We ran r2SCAN+rVV10 on the coincidence interface of Rh(111) with Ta-terminated WC-type TaN(0001) (matched at 16:13 surface cells, rotated by 13.9°, TaN strained by 1.5% and 1.5%) (remark: not checked against measurements; an idealized interface) and found that its work of cleaving inside the Rh, leaving its interfacial layer attached is 4.27 J/m^2. We ran r²SCAN on the coincidence interface of Rh(111) with O-terminated α-quartz SiO2(0001) (matched at 13:4 surface cells, rotated by 13.9°, SiO2 strained by -1.5% and -1.5%) (remark: not checked against measurements; an idealized interface; the bare oxygen-rich face may have a lower form; its electronic or magnetic state is unsure; the clean interface may be only metastable) and found that its work of cleaving inside the Rh, leaving its interfacial layer attached is 4.72 J/m^2. We ran rev-vdW-DF2 on the coincidence interface of Rh(111) with two sheets of graphene (matched at 13:16 surface cells, rotated by 13.9°, graphene strained by -1.6% and -1.6%) (remark: not checked against measurements; an idealized interface) and found that its work of cleaving inside the Rh, leaving its interfacial layer attached is 4.86 J/m^2. When the coincidence interface of Rh(111) with β-Si3N4(0001) (matched at 25:3 surface cells, rotated by 30°, Si3N4 strained by 2% and 2%) is calculated with r²SCAN (remark: not checked against measurements; an idealized interface), the work of cleaving inside the Rh, leaving its interfacial layer attached is 3.88 J/m^2.